DFT results

YHSe (space group #194) by r²SCAN → density 5.59 g/cm³, energy above competing phases 27 meV/atom, cohesive energy 4.63 eV/atom
P4_12_12 silica(101) grown on R-3c gallium oxide (0001) by r2SCAN+rVV10 → work of separation 2.16 J/m², shortest distance across 1.62 Å, interface dipole 4.04 eV
zirconium telluride Zr5Te4 (space group #87) by r²SCAN → bulk modulus 72 GPa
R-3m PdCoO2(0001) grown on I4/mcm copper dialuminide (110), lattice match 2 by r2SCAN+rVV10 → work of separation 5.69 J/m², shortest distance across 2.43 Å, contact potential 0.0525 eV